[r²SCAN+rVV10] H-terminated Si0.5Ge0.5(100)-(2×1) (one H per dimer atom), N atom (in NH2; bonded to 2 H, and to Si of the surface) of reacted NH (turned into NH2 (with H from the slab, on Si)), coverage 0.82 per nm² (remark: one random arrangement of the alloy; other products may be lower): bond length N-H = 1.01 Å, bond length N-Si (to the surface) = 1.72 Å, height above the adsorbate-free surface's top heavy atom = 1.5 Å
[r²SCAN+rVV10] (0001) face of beta-Si3N4 bearing 6.0 NH2 and 6.0 NH species per square nanometre, N atom (in H5N2Si; bonded to 2 H and N) of the adsorbed product of the step N-SiH2Cl* + N2H4 → N-SiH2(NHNH2)* + HCl (earlier: SiH2Cl2 binds at N-H and loses Cl as HCl), coverage 0.67 per nm² (remark: the product may have lower forms): bond length N-H = 1.02 Å, bond length N-N = 1.44 Å, height above the adsorbate-free surface's top heavy atom = 2.4 Å
[r²SCAN+rVV10] hydroxylated (-111) face of monoclinic-phase ZrO2 bearing 4.5 bridging OH groups per square nanometer, N atom (bonded to H, N and C; donating an H bond to O) of intact adsorbed benzotriazole, coverage 0.75 per nm² (remark: at best metastable, as a reacted form is lower; a bond of the surface opens): bond length N-H = 1.09 Å, bond length N-N = 1.33 Å, bond length N-C = 1.35 Å, hydrogen-bond length from H to its acceptor (donated to O) = 1.48 Å, height above the adsorbate-free surface's top heavy atom = 1.8 Å
[r²SCAN+rVV10] OH-terminated bixbyite In2O3(111) with a bridging OH density of 3.4 nm⁻², N atom (in C8H25HfN4; bonded to H, 2 C and Hf; donating an H bond to O) of reacted Hf(NMe2)4 (turned into C8H25HfN4 (with H from the slab, on In and O)), coverage 0.56 per nm² (remark: other products may be lower): bond length N-H = 1.05 Å, bond length N-C = 1.47 Å, bond length N-Hf = 2.35 Å, hydrogen-bond length from H to its acceptor (donated to O) = 1.60 Å, height above the adsorbate-free surface's top heavy atom = 1.9 Å